Simulation summary

amorphous InGaZnO4 of low density (4.75 g/cm³), Zn atom (bonded to 4 O; 3.48 Å from the defect) at an O vacancy holding one H (charge -1; as H on metal; the missing O was bonded to 1 In, 1 Ga and 1 Zn; nearest metals Zn at 1.6 Å, Ga at 2.0 Å, In at 2.5 Å, Ga at 3.2 Å and Zn at 3.7 Å) / HSE06 on r²SCAN geometries (remark: such values missed their lab check; a learned potential made the glass; metals trap two of the electrons, and in HSE06 such forms are almost never as stable as charge +1) / C_Q (e²qQ/h) of ⁶⁷Zn 33.3 MHz
amorphous In-Ga-Zn oxide (In:Ga:Zn = 3:1:2), Zn atom (bonded to 4 O at 1.99 to 2.06 Å), defect-free, quenched sample 5 / HSE06 on r²SCAN geometries (remark: such values missed their lab check; a learned potential made the glass; the sign means little, as η is near 1) / C_Q (e²qQ/h) of ⁶⁷Zn 17.3 MHz
amorphous oxide with a metal composition of In:Ga:Zn = 1:1:4, Zn atom (bonded to 3 O; to 4 O without the defect; 1.52 Å from the defect) at an O vacancy (charge 0; the missing O was bonded to 1 Ga and 3 Zn; nearest metals Zn at 1.5 Å, Ga at 1.6 Å, Zn at 2.2 Å, Zn at 2.6 Å and Zn at 2.8 Å) / HSE06 on r²SCAN geometries (remark: such values missed their lab check; a learned potential made the glass; includes a lasting rearrangement of the glass) / C_Q (e²qQ/h) of ⁶⁷Zn 25.5 MHz
amorphous oxide with a metal composition of In:Ga:Zn = 2:1:1, Zn atom (bonded to 4 O at 1.95 to 2.03 Å), quenched sample no. 4, free of defects / r²SCAN (remark: such values missed their lab check; a learned potential made the glass) / C_Q (e²qQ/h) of ⁶⁷Zn -19.2 MHz / electric field gradient asymmetry parameter 0.71